gaseous tantalum pentafluoride (TaF5), Ta atom (bonded to 5 F), isolated gas-phase molecule by r²SCAN+rVV10 -> smallest bonded Ta–F distance 1.84 Å, distance from Ta to its farthest bonded F neighbor 1.88 Å